Formula, Case, Method, Remark, Segregation energy relative to the film center (negative if favorable) [eV per La]
"free-standing HfO2 slab (parent phase: monoclinic P21/c, orientation: (001), cation layers: 6)", "2×1 cell, bare, doped with 1 La for Hf and 1 interstitial H per 53 Å² cell, dopants in the outermost cation layer", one-shot HSE06 on r2SCAN+rVV10 orbitals and geometries, the same calculation in r2SCAN+rVV10 missed its lab check, -3.329
"free-standing Hf0.5Zr0.5O2 slab (parent phase: monoclinic P21/c, orientation: (-111), cation layers: 6)", "Hf and Zr in alternate planes, bare, doped with 2 La for Hf and 1 O vacancy per 44 Å² cell, dopants in the outermost cation layer", r2SCAN on r2SCAN+rVV10 geometries, the same calculation in r2SCAN+rVV10 missed its lab check, -1.504